Formula; System; Method; Remark; Result
near-interface interstitial H atom in the pseudomorphic Al0.5Ga0.5N-on-GaN(0001) stack; 2.6 Å into the Al0.5Ga0.5N from interface 2, the N face, (000-1), of GaN against Al0.5Ga0.5N, bonded to 1 Ga + 1 N at charge +1, bonded to 1 Al + 2 Ga at charge -1; HSE06 hybrid DFT; "one site in one model; this method missed its lab check"; "transition level above valence band of GaN (+1/-1) 2.68 eV; transition level below conduction band of GaN (+1/-1) 0.53 eV; transition level above valence band of Al0.5Ga0.5N (+1/-1) 3.08 eV; transition level below conduction band of Al0.5Ga0.5N (+1/-1) 1.07 eV"
a Ga vacancy near the interface of HfO2 on GaN(0001); 1.6 Å into the GaN from interface 2, the N face, (000-1), of GaN against HfO2, at a site bonded to 4 N; HISS; "one site in one model; the defect moves or rebonds away from this site; includes a wider rearrangement of the stack; not converged with the cell's size; the same calculation in HSE06 missed its lab check"; transition level above valence band of GaN (+4/+2) 1.37 eV
interstitial H near the interface of Si3N4 on the polar faces of GaN; 4.9 Å into the GaN from interface 2, the N face, (000-1), of GaN against Si3N4, bonded to 1 N at charge +1, bonded to 3 Ga at charge -1; TASK; "one site in one model; one charge is only metastable; the same calculation in HSE06 missed its lab check"; transition level above valence band of GaN (+1/0) 4.04 eV
V_Ga near the SiO2/GaN interface on the polar faces of GaN; in GaN, 5.9 Å from interface 1 (GaN (0001), Ga face, against SiO2), 4 N neighbours; TASK; "one site in one model; a metastable level in HSE06; a broken-symmetry spin state; the same calculation in HSE06 missed its lab check"; transition level above valence band of GaN (+1/0) 0.09 eV
interstitial oxygen close to the interface between Al2O3 and GaN(0001); 3.8 Å into the amorphous Al2O3 from interface 1, the Ga face, (0001), of GaN against Al2O3, bonded to 2 Al + 1 Ga at charge 0, bonded to 2 Al + 1 Ga at charge -2; TASK; "one site in one model; includes a wider rearrangement of the stack; the defect moves or rebonds away from this site; the same calculation in HSE06 missed its lab check"; transition level above valence band of GaN (0/-2) 0.25 eV
missing nitrogen atom with 2 added hydrogen atoms near the GaN(0001)/Al2SiO5 interface; 1.5 Å inside GaN from interface 1, Al2SiO5/GaN on the (0001) Ga face; TASK; "one site in one model; a metastable level in HSE06; the passivant doesn't stay bonded at the defect; the defect moves or rebonds away from this site; includes a wider rearrangement of the stack; an unsure charge correction; the same calculation in HSE06 missed its lab check"; transition level above valence band of GaN (+5/+4) 1.52 eV
N vacancy with added 2 H near the interface of pseudomorphic Al0.25Ga0.75N on GaN(0001); 1.0 Å into the Al0.25Ga0.75N from interface 1, the Ga face, (0001), of GaN against Al0.25Ga0.75N; HSE06 hybrid DFT; "one site in one model; this method missed its lab check"; transition level above valence band of GaN (+3/+1) 1.01 eV